Simulation summary

bare amorphous InGaZnO4 substrate, C atom (bonded to 3 H and C) of intact adsorbed EtOH, at a coverage of 0.86/nm² by r²SCAN ΔSCF on r²SCAN+rVV10 geometries (remark: not checked against measurements; one small patch, and a learned potential made the glass) => core-level C 1s binding-energy shift (relative to C bonded to 3 H and C in gaseous EtOH) 0.11 eV, initial-state part of the C 1s shift (relative to C bonded to 3 H and C in gaseous EtOH) 1.32 eV, final-state (screening) part of the C 1s shift (relative to C bonded to 3 H and C in gaseous EtOH) -1.21 eV
bis(N,N'-diisopropylacetamidinato)manganese adsorbed on α-cristobalite SiO2(101) with 4.9 single silanols per nm², coverage 0.61 per nm², reacted: MnC16H36N4 (with H2 from the surface, on O), 2 Mn-N bonds opened by r²SCAN+rVV10 (remark: this method missed its lab check; other products may be lower) => reactive adsorption energy from the gas (negative if exothermic) -3.39 eV